Within r2SCAN ΔSCF, the F–Lu complex (Fᵢ–Lu_{Hf}) in baddeleyite-type hafnia (charge -2, atom: Lu with 7 O at 2.17 to 2.41 Å and 1 F at 2.44 Å, part of the defect) (remark: such values missed their lab check, which had only other elements) is found to have a core-level Lu 4d binding-energy shift (relative to Lu on Hf's site at charge -1) of 0.11 eV, an initial-state part of the Lu 4d shift (relative to Lu on Hf's site at charge -1) of 0.05 eV and a final-state (screening) part of the Lu 4d shift (relative to Lu on Hf's site at charge -1) of 0.06 eV.